Computed values

Formula, Space group, System, Functional, Result
(100) RhGaO4 surface, "I41md, no. 109", 9.5 Å film, GGA-PBEsol, surface energy 1.2 J/m²
Mg2AgAuO4, Cmmm, -, r²SCAN, bulk modulus 145 GPa